First-principles data

PO2 in P21/m, monoclinic was studied in r2SCAN+rVV10, where its electron m* (∥ b) equals 0.87 m0, its electron effective mass me* at 20° from c equals 2.2 m0 and its electron effective mass m* along a direction tilted 20° from the reciprocal axis a* equals 5.5 m0.
TlBr2Cl in Pnna, orthorhombic was studied in r2SCAN+rVV10, where its electron m* (∥ b) equals 0.55 m0, its c-axis electron effective mass equals 0.63 m0 and its effective electron mass in the a direction equals 0.64 m0.
TlICl in I4/mmm was studied in r2SCAN+rVV10, where its in-plane electron effective mass m*ab equals 2.7 m0 and its c-axis electron effective mass equals 0.28 m0.
CaAl2Se4 in P4/nbm, tetragonal was studied in r2SCAN+rVV10, where its in-plane electron effective mass m*ab equals 0.63 m0 and its c-axis electron effective mass equals 0.25 m0.
RbNp2Br7 in Cmmm, orthorhombic was studied in r2SCAN+rVV10, where its effective electron mass in the a direction equals 4.4 m0 and its electron m* (∥ b) equals 20 m0.
Within r2SCAN+rVV10, C12H11N3O in P21, monoclinic is found to have an electron m* (∥ b) of 4.4 m0 and an electron mass 2° off the a-axis of 4.6 m0.
C24H20N2O10Pb2 in P-1, triclinic was studied in r2SCAN+rVV10, where its electron effective mass at 26° from [11−1] equals 1.6 m0, its electron effective mass at 20° from [1−1−1] equals 2.1 m0 and its electron effective mass at 18° from [101] equals 4.4 m0.
Within r2SCAN+rVV10, BaLa2S4 in Pnma, orthorhombic is found to have an electron m* (∥ b) of 0.63 m0, a c-axis electron effective mass of 0.64 m0 and an effective electron mass in the a direction of 0.88 m0.
Li2CrSnF6 in P1, triclinic was studied in r2SCAN+U, where its electron effective mass me* at 22° from c equals 1.6 m0, its electron effective mass me* (17° off the b-axis) equals 3.9 m0 and its electron effective mass m* along a direction tilted 22° from the reciprocal axis a* equals 4.3 m0.
Ca4Se3Cl2 in C2/m was studied in r2SCAN+rVV10, where its electron m* (∥ b) equals 0.32 m0, its electron mass 7° off the a-axis equals 0.60 m0 and its electron effective mass me* at 7° from the (001) normal equals 4.5 m0.
Within r²SCAN, GdCrON in Pca21, orthorhombic is found to have an effective electron mass in the a direction of 1.3 m0, a c-axis electron effective mass of 1.6 m0 and an electron m* (∥ b) of 3.0 m0.
Sr2MnWO6 in P21/c, monoclinic was studied in r2SCAN+U, where its electron m* (∥ b) equals 1.7 m0, its electron effective mass me* at 4° from c equals 2.9 m0 and its electron effective mass m* along a direction tilted 4° from the reciprocal axis a* equals 6.8 m0.